Calculated properties

Ga1 In1 Sb2 (P3m1, #156), (11-20) surface plane, thickness t = 8.9 Å by HSE06 → E_vac − E_VBM 5.1 eV
Cu3Au-type Ag3Au by PBE → V/N 18 Å^3/atom
Si2N2O (Cmc21), (010) surface, 5.5 Å film by PBE → E_vac − E_VBM 6.4 eV
Al1 As3 Ga3 In1 P2 (Cm, #8) by PBEsol → hole conductivity effective mass (directional harmonic mean) 0.146 m₀, mixing enthalpy with respect to Cm In4AlP2As3 and Cm Ga4AlP2As3 5.899 meV/atom